DFT results

Formula  Space group  System  Method  Remark  Result
ordered AuTe0.125S0.375Se0.5  P3m1  -  PBE+D3(BJ)  doubtful  density of states N(E) averaged over approximately E_F ± 0.4 eV 0.352 states/eV per atom
SnReS2Se2  P3m1  -  WC  -  density of states N(E) averaged over approximately E_F ± 0.4 eV 0.483 states/eV per atom
hcp Ni  P6_3/mmc  non-spin-polarized  GGA-PBEsol  doubtful: the average over energy may be far from the value at the Fermi level itself, and can even change the other way  density of states N(E) averaged over approximately E_F ± 0.4 eV 2.231 states/eV per atom
ordered Sn0.25Si1.25Ge0.5C  P3m1  -1% uniaxial deformation along [1-100]  GFN1-xTB (tight binding)  -  density of states N(E) averaged over approximately E_F ± 0.4 eV 0.158 states/eV per atom
Si2CGe  P3m1  -  revPBE  -  density of states N(E) averaged over approximately E_F ± 0.4 eV 0.178 states/eV per atom
Fe2Co3PtNi6  Pm  +2% biaxial strain in the (010) plane, other dimensions held  GGA-PBEsol  -  density of states N(E) averaged over approximately E_F ± 0.4 eV 1.098 states/eV per atom; degree of spin polarisation around E_F -55.86 %; highest spin magnetic moment among all atomic sites 2.792 Bohr magnetons; mean biaxial stress (tension positive) 8.801 GPa
ordered Hf0.25Zr0.25Ti0.5Cr2  P3m1  -  GGA-PBE  -  density of states N(E) averaged over approximately E_F ± 0.4 eV 0.847 states/eV per atom
TaSiC2  P3m1  +2.4% biaxial strain in the (0001) plane  GGA-PBEsol  -  density of states N(E) averaged over approximately E_F ± 0.4 eV 0.278 states/eV per atom; strain energy 17.93 meV/atom; mean biaxial stress (tension positive) 9.551 GPa